DFT results

Task: estimate the DFT-PBEsol result for AlB3N3P in Cm.
Answer: me* 0.73 m_0

Task: estimate the vdW-DF-cx result for trigonal NbHfSi2C4 in P3m1.
Answer: volume per atom 12.6 Å^3/atom